Calculated properties

the aqueous conversion of [Ce(HO2)2(H2O)5]⁺ (distorted tricapped trigonal prismatic, doublet, ligand bound by 2 O and 2 OH, protonated at coordinated O ×2) to [Ce(HO2)2(H2O)5]⁺ (dodecahedral, doublet, ligand bound by 2 O and 1 OH, protonated at O and coordinated O), ligand, in any protonation state: peroxide; LC-ωPBE-D3(BJ)/SMD//B3LYP-D4 with no outer waters (remark: not checked against measurements); standard Gibbs energy change at 25 °C: 11.0 kJ/mol
aqueous conversion of [MoCl2(OH)3(H2O)]⁻ (distorted octahedral, triplet) to [MoOCl2(OH)(H2O)]⁻ (trigonal bipyramidal, singlet), atom balance closed with H2O(liq); r2SCAN-D4/SMD//B3LYP-D4 with no outer waters (remark: not checked against measurements); standard Gibbs energy change at 25 °C: 49.6 kJ/mol
aqueous conversion of [Bi(C6H5N3)(H2O)8]³⁺ (tricapped trigonal prismatic, singlet, ligand bound by 1 ring N, protonated at ring N) to [Bi(C6H5N3)(H2O)6]³⁺ (capped trigonal prismatic, singlet, ligand bound by 1 ring N, protonated at ring N), balanced by liquid water; ligand, in any protonation state: benzotriazole; LC-ωPBE-D3(BJ)/SMD//B3LYP-D4 with no outer waters (remark: not checked against measurements); standard Gibbs energy change at 25 °C: -5.1 kJ/mol
aqueous conversion of [TiO(C2H4NO2)(OH)3(H2O)]²⁻ (distorted octahedral, singlet, ligand bound by 1 amine N) to [TiO(C2H4NO2)(OH)3]²⁻ (octahedral, singlet, ligand bound by 1 amine N and 1 carboxyl O), balanced by liquid water; ligand, in any protonation state: glycinate; r2SCAN-D4/SMD//B3LYP-D4 with no outer waters (remark: not checked against measurements); standard Gibbs energy change at 25 °C: -15.5 kJ/mol
aqueous conversion of [TiF3(H2O)3] (octahedral, doublet) to [TiF3(H2O)2] (trigonal bipyramidal, doublet), atom balance closed with H2O(liq); r2SCAN-D4/SMD//B3LYP-D4 with no outer waters (remark: not checked against measurements); standard Gibbs energy change at 25 °C: 16.9 kJ/mol
the aqueous conversion of [YCl(OH)(H2O)6]⁺ (dodecahedral, singlet) to [YCl(OH)(H2O)5]⁺ (pentagonal bipyramidal, singlet), balanced by liquid water; r2SCAN-D4/SMD//B3LYP-D4 with no outer waters (remark: not checked against measurements); standard Gibbs energy change at 25 °C: 6.4 kJ/mol
aqueous conversion of [Cu(C3H4N2)(OH)(H2O)3]⁺ (square pyramidal, doublet, ligand bound by 1 ring N, protonated at ring N) to [Cu(C3H4N2)(OH)(H2O)2]⁺ (square planar, doublet, ligand bound by 1 ring N, protonated at ring N), balanced by liquid water; ligand, in any protonation state: pyrazole; LC-ωPBE-D3(BJ)/SMD//B3LYP-D4 with no outer waters (remark: not checked against measurements); standard Gibbs energy change at 25 °C: 0.6 kJ/mol
the aqueous conversion of [Hf(C6H4O2)(OH)4]²⁻ (octahedral, singlet, ligand bound by 2 phenolic O) to [Hf(C6H4O2)(OH)4(H2O)]²⁻ (pentagonal bipyramidal, singlet, ligand bound by 2 phenolic O), balanced by liquid water; ligand, in any protonation state: catecholate; PBE0-D3(BJ)/SMD//B3LYP-D4 with no outer waters (remark: not checked against measurements); standard Gibbs energy change at 25 °C: 35.7 kJ/mol
aqueous conversion of [Cu(C3H2O4)(H2O)3] (square pyramidal, doublet, ligand bound by 2 carboxyl O) to [Cu(C3H2O4)(H2O)2] (square planar, doublet, ligand bound by 2 carboxyl O), balanced by liquid water; ligand, in any protonation state: malonate; PBE0-D3(BJ)/SMD//B3LYP-D4 with no outer waters (remark: not checked against measurements); standard Gibbs energy change at 25 °C: 2.7 kJ/mol
aqueous conversion of [Pb(C5H7O2)(H2O)3]⁺ (roughly square pyramidal, singlet, ligand bound by 2 carbonyl O) to [Pb(C5H7O2)]⁺ (bent, singlet, ligand bound by 2 carbonyl O), balanced by liquid water; ligand, in any protonation state: acetylacetonate; r2SCAN-D4/SMD//B3LYP-D4 with no outer waters (remark: not checked against measurements); standard Gibbs energy change at 25 °C: 17.5 kJ/mol
aqueous conversion of [Mn(C2H4O7P2)(H2O)4]²⁻ (octahedral, sextet, ligand bound by 2 phosphoryl O, protonated at alcohol O) to [Mn(C2H5O7P2)(OH)(H2O)2]²⁻ (trigonal bipyramidal, sextet, ligand bound by 2 phosphoryl O, protonated at alcohol O and phosphoryl O), balanced by liquid water; ligand, in any protonation state: 1-hydroxyethane-1,1-diphosphonate; LC-ωPBE-D3(BJ)/SMD//B3LYP-D4 with no outer waters (remark: not checked against measurements); standard Gibbs energy change at 25 °C: 4.9 kJ/mol
aqueous conversion of [Ga(C2HO4)(H2O)5]²⁺ (octahedral, singlet, ligand bound by 1 carboxyl O, protonated at carboxyl O) to [Ga(C2HO4)(H2O)4]²⁺ (octahedral, singlet, ligand bound by 2 carboxyl O, protonated at carboxyl O), balanced by liquid water; ligand, in any protonation state: oxalate; r2SCAN-D4/SMD//B3LYP-D4 with no outer waters (remark: not checked against measurements); standard Gibbs energy change at 25 °C: 3.1 kJ/mol
aqueous conversion of [Co(CH2N5)(H2O)5]²⁺ (octahedral, quintet, ligand bound by 1 ring N) to [Co(CH3N5)(OH)(H2O)4]²⁺ (octahedral, singlet, ligand bound by 1 ring N, protonated at ring N), balanced by liquid water; ligand, in any protonation state: 5-aminotetrazolate; ωB97M-V/SMD//B3LYP-D4 with no outer waters (remark: not checked against measurements; a ligand is largely a radical, so the oxidation state is only formal); standard Gibbs energy change at 25 °C: 42.6 kJ/mol
the aqueous conversion of [NbO(O2)(OH)(H2O)3] (distorted pentagonal bipyramidal, singlet, ligand bound by 2 O) to [Nb(O2)(OH)3(H2O)] (trigonal prismatic, singlet, ligand bound by 2 O), balanced by liquid water; ligand, in any protonation state: peroxide; LC-ωPBE-D3(BJ)/SMD//B3LYP-D4 with no outer waters (remark: not checked against measurements); standard Gibbs energy change at 25 °C: -9.5 kJ/mol
aqueous conversion of [Ni(C4H5NO4)(H2O)3] (octahedral, triplet, ligand bound by 1 amine N and 2 carboxyl O) to [Ni(C4H5NO4)(H2O)4] (octahedral, triplet, ligand bound by 1 amine N and 1 carboxyl O), balanced by liquid water; ligand, in any protonation state: iminodiacetate; r2SCAN-D4/SMD//B3LYP-D4 with no outer waters (remark: not checked against measurements); standard Gibbs energy change at 25 °C: 32.5 kJ/mol
aqueous conversion of [Hf(C2H2O3)(OH)2(H2O)3] (pentagonal bipyramidal, singlet, ligand bound by 1 alcohol O and 1 carboxyl O) to [Hf(C2H2O3)(OH)2(H2O)2] (octahedral, singlet, ligand bound by 1 alcohol O and 1 carboxyl O), balanced by liquid water; ligand, in any protonation state: glycolate; LC-ωPBE-D3(BJ)/SMD//B3LYP-D4 with no outer waters (remark: not checked against measurements); standard Gibbs energy change at 25 °C: -15.6 kJ/mol
aqueous conversion of [BF(OH)2(H2O)] (tetrahedral, singlet) to [BF(OH)2] (trigonal planar, singlet), atom balance closed with H2O(liq); ωB97M-V/SMD//B3LYP-D4 with 12 explicit outer waters and a learned potential's vibrations (remark: not checked against measurements; unsure by about 10 kJ/mol); standard Gibbs energy change at 25 °C: 6.0 kJ/mol
the aqueous conversion of [Ni(SO4)2(H2O)4]²⁻ (octahedral, triplet, ligand bound by 2 sulfuryl O) to [Ni(SO4)2(H2O)3]²⁻ (octahedral, triplet, ligand bound by 3 sulfuryl O), balanced by liquid water; ligand, in any protonation state: sulfate; LC-ωPBE-D3(BJ)/SMD//B3LYP-D4 with no outer waters (remark: not checked against measurements); standard Gibbs energy change at 25 °C: 8.2 kJ/mol
aqueous conversion of [MoF6(H2O)] (capped trigonal prismatic, singlet) to [MoF6] (octahedral, singlet), atom balance closed with H2O(liq); ωB97M-V/SMD//B3LYP-D4 with no outer waters (remark: not checked against measurements); standard Gibbs energy change at 25 °C: 0.4 kJ/mol
aqueous conversion of [VO(H3SiO4)(OH)2] (tetrahedral, singlet, ligand bound by 1 O, protonated at O ×3) to [VO2(H3SiO4)(H2O)3] (octahedral, singlet, ligand bound by 1 O, protonated at O ×3), balanced by liquid water; ligand, in any protonation state: silicate; ωB97M-V/SMD//B3LYP-D4 with 12 explicit outer waters and a learned potential's vibrations (remark: not checked against measurements; unsure by about 10 kJ/mol); standard Gibbs energy change at 25 °C: 14.0 kJ/mol
the aqueous conversion of [Hf(O2)(OH)3(H2O)2]⁻ (distorted pentagonal bipyramidal, singlet, ligand bound by 2 O) to [Hf(O2)(OH)3(H2O)]⁻ (trigonal prismatic, singlet, ligand bound by 2 O), balanced by liquid water; ligand, in any protonation state: peroxide; ωB97M-V/SMD//B3LYP-D4 with no outer waters (remark: not checked against measurements); standard Gibbs energy change at 25 °C: 5.9 kJ/mol
aqueous conversion of [SnCl(OH)(H2O)2] (seesaw, singlet) to [SnCl(OH)(H2O)] (trigonal pyramidal, singlet), atom balance closed with H2O(liq); LC-ωPBE-D3(BJ)/SMD//B3LYP-D4 with no outer waters (remark: not checked against measurements); standard Gibbs energy change at 25 °C: -8.2 kJ/mol
aqueous conversion of [Mn(NH2OH)(H2O)5]²⁺ (octahedral, sextet, ligand bound by 1 O on N, protonated at amine N) to [Mn(NH2OH)(H2O)5]²⁺ (octahedral, sextet, ligand bound by 1 O on NH, protonated at coordinated O on N), ligand, in any protonation state: hydroxylamine; ωB97M-V/SMD//B3LYP-D4 with no outer waters (remark: not checked against measurements); standard Gibbs energy change at 25 °C: 9.7 kJ/mol
aqueous conversion of [MoO3F2(H2O)]²⁻ (distorted octahedral, singlet) to [MoO3F2]²⁻ (trigonal bipyramidal, singlet), atom balance closed with H2O(liq); LC-ωPBE-D3(BJ)/SMD//B3LYP-D4 with no outer waters (remark: not checked against measurements); standard Gibbs energy change at 25 °C: -16.7 kJ/mol
aqueous conversion of [Sn(NH3)(H2O)5]²⁺ (distorted pentagonal pyramidal, singlet) to [Sn(NH3)(H2O)4]²⁺ (square pyramidal, singlet), atom balance closed with H2O(liq); r2SCAN-D4/SMD//B3LYP-D4 with no outer waters (remark: not checked against measurements); standard Gibbs energy change at 25 °C: -2.6 kJ/mol
aqueous conversion of [Hf(C4H3O6)(OH)(H2O)3] (capped octahedral, singlet, ligand bound by 1 alcohol O and 2 carboxyl O, protonated at alcohol O) to [Hf(C4H4O6)(OH)2(H2O)] (octahedral, singlet, ligand bound by 1 alcohol OH and 2 carboxyl O, protonated at alcohol O and coordinated alcohol O), balanced by liquid water; ligand, in any protonation state: L-tartrate; LC-ωPBE-D3(BJ)/SMD//B3LYP-D4 with no outer waters (remark: not checked against measurements); standard Gibbs energy change at 25 °C: -6.0 kJ/mol
the aqueous conversion of [Cu(C2H2N3)(H2O)5]⁺ (octahedral, doublet, ligand bound by 1 ring N) to [Cu(C2H2N3)(H2O)4]⁺ (square pyramidal, doublet, ligand bound by 1 ring N), balanced by liquid water; ligand, in any protonation state: 1,2,4-triazole; r2SCAN-D4/SMD//B3LYP-D4 with no outer waters (remark: not checked against measurements); standard Gibbs energy change at 25 °C: 1.3 kJ/mol
the aqueous conversion of [Au(CH2N5)(H2O)] (linear, singlet, ligand bound by 1 ring N) to [Au(CH3N5)(OH)] (linear, singlet, ligand bound by 1 ring N, protonated at ring N), balanced by liquid water; ligand, in any protonation state: 5-aminotetrazolate; PBE0-D3(BJ)/SMD//B3LYP-D4 with no outer waters (remark: not checked against measurements); standard Gibbs energy change at 25 °C: -2.7 kJ/mol
aqueous conversion of [Hf(C2H5O2)(OH)3(H2O)] (distorted octahedral, singlet, ligand bound by 1 alcohol O and 1 alcohol OH, protonated at coordinated alcohol O) to [Hf(C2H5O2)(OH)3(H2O)2] (octahedral, singlet, ligand bound by 1 alcohol O, protonated at alcohol O), balanced by liquid water; ligand, in any protonation state: ethylene glycol; PBE0-D3(BJ)/SMD//B3LYP-D4 with no outer waters (remark: not checked against measurements); standard Gibbs energy change at 25 °C: 7.0 kJ/mol
aqueous conversion of [Fe(C2H6O2)(H2O)4]³⁺ (octahedral, sextet, ligand bound by 2 alcohol OH, protonated at coordinated alcohol O ×2) to [Fe(C2H6O2)(H2O)6]³⁺ (pentagonal bipyramidal, sextet, ligand bound by 1 alcohol OH, protonated at alcohol O and coordinated alcohol O), balanced by liquid water; ligand, in any protonation state: ethylene glycol; ωB97M-V/SMD//B3LYP-D4 with no outer waters (remark: not checked against measurements); standard Gibbs energy change at 25 °C: 31.5 kJ/mol
the aqueous conversion of [CoCl3(H2O)3]⁻ (distorted octahedral, quartet) to [CoCl3(H2O)2]⁻ (trigonal bipyramidal, quartet), balanced by liquid water; LC-ωPBE-D3(BJ)/SMD//B3LYP-D4 with no outer waters (remark: not checked against measurements); standard Gibbs energy change at 25 °C: -11.3 kJ/mol
aqueous conversion of [VO2Cl2]⁻ (tetrahedral, singlet) to [VO2Cl2(H2O)2]⁻ (octahedral, singlet), atom balance closed with H2O(liq); ωB97M-V/SMD//B3LYP-D4 with 12 explicit outer waters and a learned potential's vibrations (remark: not checked against measurements; unsure by about 10 kJ/mol); standard Gibbs energy change at 25 °C: 10.0 kJ/mol